Computed values

According to r²SCAN, Pb-site Ag (site 2 of 3) in monoclinic MgPb3SnS5 [#8] (site fraction 1/9) has a lattice constant a of 13.58 Å, a lattice constant b of 4.020 Å, a lattice constant c of 10.17 Å, a mean distance from the doped site to its 6 nearest neighbours of 2.889 Å and a change in volume per atom of -3.060 %.

At the r²SCAN level, orthorhombic Al3BP3As [#25] shows a lattice constant a of 3.709 Å, a lattice constant b of 7.521 Å and a lattice constant c of 5.343 Å.

According to r²SCAN, monoclinic Zn2Cr3O8 [#12] has a lattice constant a of 10.13 Å, a lattice constant b of 5.823 Å and a lattice constant c of 4.965 Å.

At the GGA-PBEsol level, Mn substituting for Fe in FeCo3Ga2 [P-3m1] (16.7% Mn) shows a lattice constant a of 3.992 Å, a lattice constant c of 9.815 Å, a mean distance from the doped site to its 8 nearest neighbours of 2.466 Å and a change in volume per atom of 0.065 %.

At the HSE level, orthorhombic BeZnSe2 [#33] shows a lattice constant a of 6.594 Å, a lattice constant b of 7.667 Å and a lattice constant c of 6.289 Å.

According to r²SCAN, cubic RuPdZnGa [#216] has a lattice constant a of 6.020 Å, a density of 10.43 g/cm³, a mean distance to the nearest neighbour of 2.607 Å and a shortest distance between two atoms of 2.607 Å.

At the GGA-PBEsol level, rhombohedral CaNi4O8 [#166] shows a lattice constant a of 5.653 Å and a lattice constant c of 16.48 Å.

According to r²SCAN, Zr-site Mo in tetragonal ZrPdAg [#129] (site fraction 1/8) has a lattice constant a of 3.367 Å, a lattice constant c of 9.470 Å, a mean distance from the doped site to its 14 nearest neighbours of 3.060 Å and a change in volume per atom of -1.857 %.